PET-MAD-S 1.6 (machine-learned potential) gives Bi2PbSnO6 (#148) (remark: without LO-TO splitting) a highest Γ-point phonon frequency of 605 cm⁻¹. DFT (PBEsol) predicts that Heusler NbCo2Al (+1.6% equibiaxial strain in (001), other strain components zero) (remark: without LO-TO splitting) has a highest Γ-point phonon frequency of 313 cm⁻¹.